Simulation summary

P substituting for Ru at the Σ3 (111)[1-10] symmetric tilt grain boundary in CsCl-type RuAl, 1.62 solute atoms per nm² by RPBE (remark: not checked against measurements) -> segregation energy from the same sort of site in bulk RuAl (negative if bound) (most stable site) -1.64 eV